Zn-site Pt in GaInZnO<sub>4</sub> (#160) (ordered configuration, +2 charge state, 2 unpaired spins) was studied in DFT-HSE06 (remark: its small supercell probably lowers the symmetry), where its d<sub>NN</sub>(Pt–O) equals 1.99 angstrom, its k<sub>stretch</sub>(Pt–O) for the nearest O equals 11.5 eV/Å², its 2nd to 4th shortest Pt–O interatomic distance equals 2.01 angstrom, its Pt–O stretching force constant for the 2nd to 4th nearest O atoms equals 7.6 eV/Å², its 5th shortest Pt–O interatomic distance equals 2.04 angstrom and its Pt–O stretching force constant for the 5th nearest O atom equals 9.7 eV/Å².